DFT results

r2SCAN-D4//PBE0-D3(BJ) run on gas-phase reaction Ta(NtBu)(OiPr)3 → Ta(NtBu)(OH)(OiPr)2 + propene (remark: not checked against measurements) finished: single-step barrier height in enthalpy at 298 K = 230.5 kJ/mol
PBE0-D3(BJ) run on gas-phase reaction InMe2(NMe2) → InHMe2 + MeN=CH2 (remark: not checked against measurements) finished: single-step barrier height in enthalpy at 298 K = 139.7 kJ/mol, ΔS^‡ for one step at 298 K, 1 bar = 2 J/(mol K)
r2SCAN+rVV10//PBE0-D3(BJ) run on the gas-phase reaction Ru(dmpd)2 → Ru(CH3C(CH2)CHC(CH2)CH2) + Hdmpd, Hdmpd: 2,4-dimethyl-1,3-pentadiene, dmpd: 2,4-dimethylpentadienyl (remark: the same calculation in ωB97M-V missed its lab check on main-group barriers; the saddle lies below the separated products) finished: activation enthalpy of an individual reaction step at 298 K = 238.8 kJ/mol
r2SCAN-D4//ωB97X-D3(BJ) run on the gas-phase oxidative addition Ru(C2H5)Cp(CO) + CH3CH2I → Ru(C2H5)2CpI(CO) (remark: the same calculation in ωB97M-V missed its lab check on activation energies; backside and radical paths weren't searched) finished: activation enthalpy at 298 K relative to the separated reactants on the singlet surface = 80.2 kJ/mol
r2SCAN-D4//PBE0-D3(BJ) run on the gas-phase reaction Zn(NMe2)2 → ZnH(NMe2) + MeN=CH2 (remark: not checked against measurements) finished: single-step barrier height in enthalpy at 298 K = 162.0 kJ/mol
ωB97M-V//PBE0-D3(BJ) run on gas-phase reaction AlI3 + HF → AlFI2 + HI (remark: not checked against measurements; the reactants first form a complex; the barrier from the reactants' complex may be much higher) finished: one-step enthalpic barrier at 298 K, measured from the isolated reactants = -29.4 kJ/mol, one-step Gibbs free energy barrier at 298 K and 1 bar relative to the separated reactants = 11 kJ/mol, one-step Gibbs free energy barrier at 500 K and 1 bar relative to the separated reactants = 38 kJ/mol, one-step Gibbs free energy barrier at 700 K and 1 bar relative to the separated reactants = 66 kJ/mol
r2SCAN-D4//PBE0-D3(BJ) run on gas-phase reaction InF3 + H2S → InF2(SH) + HF (remark: not checked against measurements; the saddle lies below the separated products; the reactants first form a complex; the barrier from the reactants' complex may be much higher) finished: one-step enthalpic barrier at 298 K, measured from the isolated reactants = -71.5 kJ/mol
CCSD(T)//ωB97X-D3(BJ) run on the gas-phase abstraction SiH2I2 + H → SiHI2 + H2 (remark: the same calculation in ωB97M-V missed its lab check on activation energies; its basis overbinds saddles with such heavy atoms, so the barrier is probably too low) finished: Δ‡H at 298 K (doublet PES, referenced to separated reactants) = 9.7 kJ/mol
r2SCAN-D4//PBE0-D3(BJ) run on the gas-phase reaction MoOF4 + H2 → Mo(O)HF3 + HF (remark: not checked against measurements) finished: one-step enthalpic barrier at 298 K, measured from the isolated reactants = 157.2 kJ/mol
r2SCAN-D4//PBE0-D3(BJ) run on the gas-phase reaction SiHCl3 + H2O → SiCl3(OH) + H2 (remark: not checked against measurements; the barrier from the reactants' complex may be much higher) finished: one-step enthalpic barrier at 298 K, measured from the isolated reactants = 124.5 kJ/mol
ωB97M-V//ωB97X-D3(BJ) run on gas-phase protolysis MoH2Cp2 + HCl → MoHCp2Cl + H2 (remark: this method missed its lab check on activation energies) finished: activation enthalpy at 298 K relative to the separated reactants on the singlet surface = 103.4 kJ/mol
ωB97M(2)//PBE0-D3(BJ) run on gas-phase reaction GeMe3(nPr) → GeHMe3 + propene (remark: not checked against measurements) finished: single-step barrier height in enthalpy at 298 K = 381.6 kJ/mol
CCSD(T)//PBE0-D3(BJ) run on the gas-phase reaction As(vinyl)3 → AsH(vinyl)2 + C2H2 (remark: not checked against measurements) finished: single-step barrier height in enthalpy at 298 K = 346.2 kJ/mol
PBE0-D3(BJ)//ωB97X-D3(BJ) run on formation of CH3SiH2Si(CH3)2CH3 from Si(CH3)4 and SiH2 via gas-phase insertion (remark: the same calculation in ωB97M-V missed its lab check on activation energies) finished: activation enthalpy at 298 K relative to the separated reactants on the singlet surface = 16.6 kJ/mol
RPBE//PBE0-D3(BJ) run on the gas-phase reaction Al(N(CH3)2)2(Me-amd) → AlH(N(CH3)2)(Me-amd) + CH3NCH2, Me-amd: N,N'-dimethylacetamidinate (remark: the same calculation in ωB97M-V missed its lab check on main-group barriers) finished: activation enthalpy of an individual reaction step at 298 K = 192.6 kJ/mol
ωB97M(2)//PBE0-D3(BJ) run on gas-phase reaction SnH3(NEt2) → SnH4 + EtN=CHMe (remark: not checked against measurements) finished: single-step barrier height in enthalpy at 298 K = 251.8 kJ/mol